HSE06 hybrid DFT run on near-interfacial V_Si center in a HfSiO₄-on-Si(001) stack, 8.6 Å into the Si from interface 1, the upper (001) face of Si against HfSiO4, at a site bonded to 4 Si (remark: one site in one model; one charge is only metastable; a nearby site is lower; a lower state of another sort isn't counted; this method missed its lab check) finished: thermodynamic charge-state transition energy (+2/+1) from the top of the silicon valence band = -0.23 eV, energy from the +2/+1 defect level up to the conduction band minimum of silicon = 1.35 eV, (+2/+1) charge transition level above the a-HfSiO₄ VBM = 2.62 eV, EC − Et (+2/+1, a-HfSiO₄) = 3.28 eV
HISS run on V_O carrying 2 extra F atoms near the Si₄O₅N₂/Si(001) heterointerface, 0.3 Å into the amorphous Si4O5N2 from interface 1 (remark: one site in one model; one charge is only metastable; its depth differs with its charge; the same calculation in HSE06 missed its lab check) finished: thermodynamic charge-state transition energy (+2/+1) from the top of the silicon valence band = -0.20 eV, thermodynamic charge-state transition energy (+2/0) from the top of the silicon valence band = -0.62 eV, thermodynamic charge-state transition energy (+1/0) from the top of the silicon valence band = -1.04 eV